DFT results

BaMnGa₂Ge in P4/mmm, +2.4% equibiaxial strain in (100)
functional: MACE-MPA-0 (machine-learned potential)
volume: 23 Å³/atom

LiInTe₂ in P-3m1, uniaxial [11-20] strain of -1.5%
functional: PET-OMat-S (machine-learned potential)
volume: 28 Å³/atom

KZn₄Sb₃ in P4/mmm
functional: MS0
volume: 26 Å³/atom

LaSe₂ in Immm, +0.75% equibiaxial strain in (010)
functional: r2SCAN0+SOC
volume: 30 Å³/atom